Computed values

formula, space group, method, mass per unit volume [g cm⁻³], E_hull (compound itself excluded from the hull) [meV/atom], atomisation energy per atom [eV atom⁻¹], DOS at the Fermi level [per eV per atom]
YCu₄Ge₂, P4₂/mnm, DFT-r2SCAN, 7.68, 42, 4.27, 0.39